| crystal | symmetry | case | theory | remark | result |
|---|---|---|---|---|---|
| aqueous conversion of [Pb(C3H4N2)(OH)(H2O)2]⁺ (seesaw, singlet, ligand bound by 1 ring N, protonated at ring N) to [Pb(C3H3N2)(H2O)3]⁺ (seesaw, singlet, ligand bound by 1 ring N) | - | balanced by liquid water; ligand, in any protonation state: imidazole | ωB97M-V/SMD//B3LYP-D4 with no outer waters | not checked against measurements | standard Gibbs energy change at 25 °C 18.5 kJ/mol |
| acid dissociation C₆H₁₆NO₃⁺ ⇌ C₆H₁₅NO₃ + H⁺ in water | - | ligand, in any protonation state: triethanolamine | PBE0-D3(BJ)/SMD//B3LYP-D4 with no outer waters and a literature proton hydration energy | the same calculation in ωB97M-V/SMD missed its lab check; the method's mean absolute error on like measurements is 3.8 log units | pKa at 25 °C 11.0 |
| gas-phase dissociation NMe3 → CH2NMe2 + H | - | parent molecule: trimethylamine | PBE0-D3(BJ)//ωB97X-D3(BJ) | not checked against measurements | bond dissociation energy at 0 K 3.72 eV |
| oxygen vacancy in amorphous InGaZnO₄ | - | mean over O sites bonded to 3 In + 1 Ga | r²SCAN | a learned potential made the glass; not checked against measurements | energy relative to the average O site (charge +2) -0.04 eV |
| HfO2/SiO2 on Si(110) | - | Si dangling bond (backed by three Si, a centre of the Pb family) near the interface, 0.9 Å into the Si from interface 1, the upper (110) face of Si against SiO2 | HISS | one site in one model; the same calculation in HSE06 failed its lab check | effective correlation energy U (charge 0) 1.17 eV |
| amorphous In-Ga-Zn oxide (In:Ga:Zn = 5:1:3) | - | O atom (neighbours Zn at 1.99 Å (which has 4 O), In at 2.13 Å (5 O), In at 2.15 Å (5 O), In at 2.19 Å (5 O); 2.43 Å from the defect) at an O vacancy holding one H (charge +1; as H on metal; the missing O was bonded to 3 In and 1 Zn; nearest metals In at 2.0 Å, In at 2.4 Å, In at 2.5 Å, Zn at 2.9 Å and In at 3.4 Å) | r2SCAN ΔSCF | not checked against measurements; a learned potential made the glass; the structure isn't a minimum in HSE06; without the cell's charged background, about 0.2 eV higher per unit of positive charge | core-level O 1s binding-energy shift (relative to its element's mean in the defect-free film) 0.18 eV |
| unsupported (111) nanosheet comprising 5 cationic layers of orthorhombic Pca21-Hf₀.₅Zr₀.₅O₂ | - | polar axis c, Hf and Zr in alternate planes, with 4 × (O added as a peroxide) on each face per 45 Å² cell | r2SCAN+rVV10 | not checked against measurements | spacing between cation layers 1 and 2 (counted from the polarization's positive face) 3.055 Å; spacing between cation layers 2 and 3 (counted from the polarization's positive face) 2.961 Å; spacing between cation layers 3 and 4 (counted from the polarization's positive face) 2.968 Å; spacing between cation layers 4 and 5 (counted from the polarization's positive face) 3.067 Å |
| H-terminated Si(111) (one H per surface Si atom) | - | ordered monolayer of the alkyne C20H38 (Si-H* + R-C≡CH → Si-CH=CHR*, R = octadecyl), 3.91 molecules per nm², 2 per cell | BEEF-vdW on rev-vdW-DF2 geometries | not checked against measurements | reaction energy per molecule (from the uncoated surface and the gas, negative if favourable) -3.07 eV |
| W_Ga + H near the interface of amorphous HfO₂ on amorphous InGaZnO₄ | - | 2.8 Å into the amorphous InGaZnO4 from interface 1 | r²SCAN | one site in one model; includes a wider rearrangement of the stack; an unsure charge correction; not checked against measurements | binding energy (positive if bound) relative to interstitial H 5.8 Å into the amorphous InGaZnO4 (Fermi level at the VBM of amorphous InGaZnO4) 0.41 eV; binding energy (positive if bound) relative to interstitial H 5.8 Å into the amorphous InGaZnO4 (Fermi level at the CBM of amorphous InGaZnO4) 0.41 eV |
| CCHCHCC* dissociation into CHCHCC* and C* on the Al/Ir-terminated IrAl(110) surface | - | - | RPBE//rev-vdW-DF2 | not checked against measurements | reaction energy (each species adsorbed separately) 1.12 eV |
| moly disilicide | No. 139 | C11b structure, in uniaxial strain normal to (100), lateral lattice held | GGA-PBEsol | not checked against measurements; in r2SCAN an instability sets in before the peak | ideal strength in uniaxial strain (first peak of the true stress) 43.0 GPa; engineering tensile strain at the peak stress 21 % |
| amorphous oxide with a metal composition of In:Ga:Zn = 4:2:3 | - | Zn atom (bonded to 4 O; 3.29 Å from the defect) at an O vacancy holding two H (charge +2; as one H on metal and a hydroxyl; the missing O was bonded to 3 In and 1 Zn; nearest metals In at 2.0 Å, Zn at 2.1 Å, In at 2.3 Å, In at 2.7 Å and Ga at 3.1 Å) | r²SCAN | such values missed their lab check; a learned potential made the glass | quadrupole coupling C_Q of ⁶⁷Zn 12.0 MHz; field-gradient asymmetry η 0.41 |
| clean W(110) surface | - | reaction Hf(NMe2)4 → C8H23HfN4* + H* (by C-H scission; Hf(NMe2)4 = tetrakis(dimethylamido)hafnium) at a full inhibitor layer of hexanethiol (bound by HexSH → C6H13S* + ½ H2; 6.1 per nm²), less one molecule per cell,, 1.48 nm² cell, gas at 10 Pa | transition-state theory on r2SCAN+rVV10 | not checked against measurements; from a constrained structure, not a true saddle; the inhibitors move aside, over an unknown barrier; the reference layer relaxed to a lower form; with estimated vibrations | Arrhenius activation energy of the reaction from the adsorbed state (250 °C) 5.52 eV; log10 of the prefactor of the reaction from the adsorbed state in s⁻¹ (250 °C) 8.5; log10 of the rate constant of the reaction from the adsorbed state in s⁻¹ (250 °C) -44.7; log10 of the reaction probability per collision (250 °C) -57.6 |
| 4H-carborundum | No. 186 | Nb_{Si} center, 4H polytype, quasi-cubic (k) Si site, charge +1, no free-carrier scattering, 1e20 defects/cm³, averaged over directions | HSE06 (partly with r2SCAN force constants) + T-matrix and Boltzmann transport | the same calculation in r2SCAN missed its lab check on dopants that give free carriers; from a small supercell, whose images affect the defect strongly | lattice thermal conductivity at 300 K (with only the defect's mass change) 206 W/(m K) |
| the gas-phase dissociative ionization e⁻ + SiF3(NEtMe) → SiF2(NEtMe) + F⁺ + 2 e⁻ | - | - | B2GP-PLYP-D3(BJ)//ωB97X-D3(BJ) | not checked against measurements | thermochemical threshold energy at 0 K 24.29 eV |
| H⁺ release from [Ce(C₂H₃O₂)(H₂O)₇]²⁺ yielding [Ce(C₂H₃O₂)(OH)(H₂O)₅]⁺ + H₂O in water | - | ligand, in any protonation state: acetate | r2SCAN-D4/SMD//B3LYP-D4 with no outer waters and a literature proton hydration energy | the same calculation in ωB97M-V/SMD missed its lab check; the method's mean absolute error on like measurements is 4.0 log units; Ce's f orbital was held fixed, which can move it by several kJ/mol | pKa at 25 °C 8.6 |
| indium monophosphide | - | Pᵢ center, charge +2, spin 1/2, about C3v symmetry, nucleus: In with 4 P at 2.53 to 2.75 Å, 5.04 Å from the atom with the most spin, mean of 3 alike | PBEsol on HSE06 geometries | this charge is never the stable one; the isotropic part lacks core polarization | isotropic ¹¹⁵In hyperfine coupling a 9.30 MHz; axial ¹¹⁵In hyperfine coupling b (A∥ = a + 2b) 1.97 MHz |
| gaseous SiI2⁺ | - | doublet, cation of: diiodosilylene | ωB97X-D3(BJ) | - | harmonic wavenumber (mode 1 of 3 in ascending order) 90 cm-1; harmonic wavenumber (mode 2 of 3 in ascending order) 341 cm-1; harmonic wavenumber (mode 3 of 3 in ascending order) 508 cm-1 |
| OH-terminated a-WO₃ (4.1 OH/nm²) as a model for tungsten native oxide | - | reaction [C5H13O2Si]* + Ru(tmm)(CO)3 → [C5H13O2Si]Ru(tmm)(CO)2* + CO (Ru(tmm)(CO)3 = tricarbonyl(trimethylenemethane)ruthenium) at a full inhibitor layer of trimethoxy(propyl)silane (bound by Si(nPr)(OMe)3 + H* → SiC5H13O2* + CH4O; 2.0 per nm²), less one molecule per cell,, 1.46 nm² cell | HSE06-D3(BJ)//r2SCAN+rVV10 | not checked against measurements; one patch of a glass that a learned potential made | reaction energy (from the separated reactants to the adsorbed products) 0.73 eV; reaction energy (from the separated reactants to the separated products) 0.98 eV |
| polar orthorhombic (Pca21) HfO₂ with Sn on 18.8% of the cation sites | - | stress-free, one quasi-random Hf26Sn6O64 cell | LDA | not checked against measurements; uncertain, as one strain is very soft | Hill bulk modulus 204 GPa; Hill shear modulus 111 GPa |
| threefold-coordinated Si atom bonded to two N and one O, close to the Si₄O₅N₂/Si(001) interface | - | 4.1 Å into the amorphous Si4O5N2 from interface 1, total charge 0, reaction: Si-Cl + H2O → Si-OH + HCl | HISS | one path at one site in one model; an end point may not be fully relaxed; not checked against measurements | reverse barrier 0.84 eV |
| aqueous half-reaction [Cu(OH)3(H2O)] + H2O + e⁻ ⇌ [Cu(OH)3(H2O)2]⁻ | - | - | r2SCAN-D4/SMD//B3LYP-D4 with 12 explicit outer waters | the method's mean absolute error on like measurements is 0.30 V | standard reduction potential vs SHE 1.07 V |
| H-covered Si(001)-2×1 | - | reaction GaCl3(g) + H* → GaCl2* + HCl(g) (exchange with a surface group; the two bonds swap partners) at a surface Ge atom next to Si, 2.36 nm² cell | transition-state theory on r2SCAN+rVV10 | not checked against measurements | log10 of the rate constant of crossing the barrier in s⁻¹ (from the adsorbed state, 800 °C) 8.3; log10 of the rate constant of crossing the barrier in s⁻¹ (from the adsorbed state, 1000 °C) 9.1 |
| gaseous chlorodimethylaluminium dimer ([AlMe2Cl]2) | - | Al atom (bonded to 2 C and 2 Cl; one of 2 alike), isolated molecule | PBEsol ΔSCF on r2SCAN+rVV10 geometries | its lab check passed, but lacked some of these elements; its calibration, in a metal, may not carry over | core-level Al 2p3/2 binding energy (from the vacuum level, calibrated to one measured line) 79.93 eV |